First-principles data

clean InP(110), N atom (in H3N2; bonded to 2 H and N, and to In of the surface) of the adsorbed product of the step N2H4 → NHNH2* + H* (N2H4 dissociates at a bond to H), coverage 0.68 per nm²
functional: HSE06 ΔSCF on r²SCAN+rVV10 geometries
remark: not checked against measurements; the product may have lower forms
core-level N 1s binding-energy shift (relative to N bonded to 2 H and N in gaseous N2H4): -1.12 eV

beta-Si3N4, nearest-neighbor Ti(Si)–Al(Si) pair, charge -1, atom: N with 1 Si at 1.69 Å, 1 Al at 1.83 Å and 1 Ti at 1.83 Å, 1.8 Å from the defect
functional: HSE06 ΔSCF on r²SCAN geometries
remark: such values missed their lab check
core-level N 1s binding-energy shift (relative to the same site in the perfect crystal): -1.66 eV
core-level N 1s binding-energy shift (relative to the mean over N's sites in the perfect crystal): -1.56 eV

hydroxyl-covered monoclinic HfO2(-111) with OH densities of 2.3 nm⁻² (terminal) and 2.3 nm⁻² (bridging), N atom (bonded to 2 C and Zr; accepting an H bond from O; one of 2 alike) of intact adsorbed ZrCp(NMe2)3, coverage 0.76 per nm²
functional: PBEsol ΔSCF on r²SCAN+rVV10 geometries
remark: not checked against measurements
core-level N 1s binding-energy shift (relative to N bonded to 2 C and Zr in gaseous ZrCp(NMe2)3, a mean over 3 such atoms): 0.28 eV

monoclinic ZrO2(-111) hydroxylated to 4.5 bridged OH groups/nm², N atom (bonded to 2 C and Hf, and to Zr of the surface; one of 2 alike) of intact adsorbed Hf(NEtMe)4, coverage 0.75 per nm²
functional: HSE06 ΔSCF on r²SCAN+rVV10 geometries
remark: not checked against measurements; at best metastable, as a reacted form is lower; a bond of the surface opens
core-level N 1s binding-energy shift (relative to N bonded to 2 C and Hf in gaseous Hf(NEtMe)4): -0.60 eV

AlN(0001) with 3/4 ML of F (1 ML = one per top-layer Al atom), N atom (bonded to H and 2 C, and to Al of the surface; donating 2 H bonds to F) of intact adsorbed HNMe2, coverage 1.00 per nm²
functional: r²SCAN ΔSCF on r²SCAN+rVV10 geometries
remark: not checked against measurements; the slab has an unscreened polarization field; a bond of the surface opens
core-level N 1s binding-energy shift (relative to N bonded to H and 2 C in gaseous HNMe2): 1.31 eV
initial-state part of the N 1s shift (relative to N bonded to H and 2 C in gaseous HNMe2): 3.02 eV
final-state (screening) part of the N 1s shift (relative to N bonded to H and 2 C in gaseous HNMe2): -1.71 eV

α-cristobalite SiO2(101) surface with 4.9 single silanol groups per nm², N atom (in C9H16HfN2; bonded to 2 C and Hf; accepting an H bond from O) of the adsorbed product of the step O-Hf(C5H5)(NMe2)2* + H → O-Hf(C5H5)(NMe2)(NMeCH2)* + H2 (earlier: HfCp(NMe2)3 binds at O-H and loses NMe2 as HNMe2), coverage 0.61 per nm²
functional: HSE06 ΔSCF on r²SCAN+rVV10 geometries
remark: not checked against measurements; the product may have lower forms
core-level N 1s binding-energy shift (relative to N bonded to 2 C and Hf in gaseous HfCp(NMe2)3, a mean over 3 such atoms): 0.70 eV

clean Cu(100), N atom (in H3N2; bonded to 2 H and N, and to Cu of the surface) of the adsorbed product of the step N2H4 → NHNH2* + H* (N2H4 dissociates at a bond to H), coverage 0.99 per nm²
functional: PBEsol ΔSCF on r²SCAN+rVV10 geometries
remark: not checked against measurements; the product may have lower forms
core-level N 1s binding-energy shift (relative to N bonded to 2 H and N in gaseous N2H4, after adding the adsorbate-free surface's work function): -0.94 eV

bare α-Al2O3(0001), N atom (bonded to 2 C and Ta, and to Al of the surface; one of 2 alike) of intact adsorbed Ta(NtBu)(NEt2)3, coverage 0.73 per nm²
functional: HSE06 ΔSCF on r²SCAN+rVV10 geometries
remark: not checked against measurements; partly dissociated, with a bond stretched by over 18%
core-level N 1s binding-energy shift (relative to N bonded to 2 C and Ta in gaseous Ta(NtBu)(NEt2)3): 0.32 eV

h-BN (space group P63/mmc), Be on B's site next to a vacancy of N, at the measured lattice, charge 0, atom: N with 2 B at 1.40 to 1.42 Å and 1 Be at 1.56 Å, 1.6 Å from the defect
functional: HSE06 ΔSCF on r²SCAN geometries
remark: such values missed their lab check
core-level N 1s binding-energy shift (relative to the perfect crystal): -1.38 eV

bare, unpassivated (001) surface of the C54 polymorph of TiSi2, N atom (in C8H24N4Ta; bonded to 2 C and Ta; N-C 1.44 to 1.46 Å, N-Ta 2.04 Å) of reacted Ta(NMe2)5 (split into C8H24N4Ta (on Si and Ti) and C2H6N (on Ti)), coverage 0.64 per nm²
functional: r²SCAN ΔSCF on r²SCAN+rVV10 geometries
remark: not checked against measurements; the thin slab distorts; the surface is metastable, as it has a lower form; other products may be lower
core-level N 1s binding-energy shift (relative to N bonded to 2 C and Ta in gaseous Ta(NMe2)5, a mean over 5 such atoms, after adding the adsorbate-free surface's work function): -0.75 eV
initial-state part of the N 1s shift (relative to N bonded to 2 C and Ta in gaseous Ta(NMe2)5, a mean over 5 such atoms, after adding the adsorbate-free surface's work function): 1.21 eV
final-state (screening) part of the N 1s shift (relative to N bonded to 2 C and Ta in gaseous Ta(NMe2)5, a mean over 5 such atoms, after adding the adsorbate-free surface's work function): -1.96 eV